Computed values

A neutral missing mercury atom (site 2 of 3) in monoclinic ordered Hg0.75Zn0.25Se0.5Te0.5 (Pm, #6) (periodic cell with 32 atoms) was studied in WC, where its calculated gap between filled and empty levels equals 0.000 eV.
Within DFT-LDA, indium incorporated on the magnesium sublattice in tetragonal ordered Mg0.5Zn0.5SnAs2 (I-4, #82) (site fraction 1/5) is found to have a calculated gap between filled and empty levels of 0.000 eV.
Within r2SCAN+rVV10, vanadium incorporated on the zirconium sublattice in a sheet of Hf2ZrS4Se2 (site fraction 1/4) (remark: doubtful) is found to have a calculated gap between filled and empty levels of 0.358 eV.
Within DFT (PBEsol), gallium incorporated on the silicon sublattice (site 1 of 7) in orthorhombic SnSi13 (Imm2, #44) (site fraction 1/26) is found to have a calculated gap between filled and empty levels of 0.000 eV.
Within HSE06 hybrid DFT, a neutral missing copper atom (site 1 of 3) in orthorhombic InCu3Ga4O8 (Pmm2, #25) (periodic cell with 32 atoms) is found to have a calculated gap between filled and empty levels of 0.000 eV.
Within GFN1-xTB (tight binding), carbon incorporated on the germanium sublattice (site 2 of 8) in triclinic Ge2Si (P1, #1) (site fraction 1/16) is found to have a calculated gap between filled and empty levels of 0.000 eV.
Within GFN1-xTB (tight binding), neutral germanium on the tin site in trigonal SnGe10Si (P3m1, #156) (periodic cell with 48 atoms) is found to have a calculated gap between filled and empty levels of 0.000 eV.
A neutral missing nitrogen atom (site 5 of 8) in monoclinic Ga2AlB5N8 (Pm, #6) (periodic cell with 32 atoms) was studied in HSE06 hybrid DFT, where its calculated gap between filled and empty levels equals 0.000 eV.
Within HSE06+D3(BJ), silicon incorporated on the aluminum sublattice (site 1 of 3) in trigonal ordered In0.125Ga0.5Al0.375Se (P3m1, #156) (site fraction 1/12) is found to have a calculated gap between filled and empty levels of 0.000 eV.
ReSi5N8 (P1) (close pair) was studied in r2SCAN+rVV10, where its calculated gap between filled and empty levels equals 0.795 eV.
Phosphorus incorporated on the sulfur sublattice (site 2 of 3) in monoclinic ordered GeS1.5Se0.5 (Cm, #8) (with 5.56% phosphorus) was studied in DFT-LDA, where its calculated gap between filled and empty levels equals 0.497 eV.
Iridium incorporated on the vanadium sublattice in gurimite (Ba3V2O8) (site fraction 1/8) was studied in PBE0, where its calculated gap between filled and empty levels equals 3.742 eV.
Within HSE06 hybrid DFT, cerium incorporated on the lanthanum sublattice in rhombohedral LaIrH6 (R-3m, #166) (site fraction 1/4) is found to have a calculated gap between filled and empty levels of 3.297 eV.
Within r2SCAN+SOC, trigonal ordered Hg0.5Zn0.5Se0.5Te0.5 (P3m1, #156) is found to have a calculated gap between filled and empty levels of 0.000 eV.
A neutral missing gallium atom in monoclinic ordered Ga0.5Al0.5P0.5Sb0.5 (P2/m, #10) (periodic cell with 32 atoms) was studied in HSE06 hybrid DFT, where its calculated gap between filled and empty levels equals 0.000 eV.
Antimony incorporated on the selenium sublattice (site 2 of 2) in trigonal ordered HgS0.75Se0.25 (P3m1, #156) (site fraction 1/6) was studied in HSE06 hybrid DFT, where its calculated gap between filled and empty levels equals 0.000 eV.